{"compound": "silicon (110) surface, fully hydrogen-terminated with one H per top Si atom, after adsorbing 2.4 HF per nm²", "system": "removal of one surface atom as SiF3(g), A = 1.25 nm² per surface cell", "method": "r2SCAN+rVV10", "remark": "not checked against measurements; a rebuilt layer, which a real surface needn't reach; an upper bound", "E_rem, lowest value among the sites found, any ligands sourced from the surface [eV]": 3.08}
{"compound": "initially unpassivated copper (100) surface with hydrogen adsorbed to an areal density of 3.9 atoms/nm²", "system": "removal of one surface atom as Cu(g), A = 1.01 nm² per surface cell", "method": "r2SCAN+rVV10", "remark": "not checked against measurements; an upper bound", "E_rem, lowest value among the sites found, any ligands sourced from the surface [eV]": 4.41}
{"compound": "H-terminated Si0.5Ge0.5(100)-(2×1) (one H per dimer atom) after adsorption of 19.6 O atoms/nm²", "system": "removal of one surface atom as GeH(g), A = 1.23 nm² per surface cell", "method": "RPBE//r2SCAN+rVV10", "remark": "not checked against measurements; a rebuilt layer, which a real surface needn't reach; an upper bound; one random arrangement of the alloy", "E_rem, lowest value among the sites found, any ligands sourced from the surface [eV]": 1.48}
{"compound": "initially unpassivated aluminum (111) surface with hydrogen adsorbed to an areal density of 10.9 atoms/nm²", "system": "removal of one surface atom as AlH(g), A = 0.83 nm² per surface cell", "method": "r2SCAN+rVV10", "remark": "not checked against measurements; a rebuilt layer, which a real surface needn't reach; an upper bound", "E_rem, lowest value among the sites found, any ligands sourced from the surface [eV]": 3.62}
{"compound": "amorphous HfO2 with F (rearranged, 2.5 O replaced per nm², 2 F added per O removed)", "system": "removal of one surface atom as HfF4(g), A = 1.20 nm² per surface cell", "method": "r2SCAN+rVV10", "remark": "not checked against measurements; a rebuilt layer, which a real surface needn't reach; an upper bound; one patch of a glass that a learned potential made; the slab may be too thin", "E_rem, lowest value among the sites found, any ligands sourced from the surface [eV]": 4.06}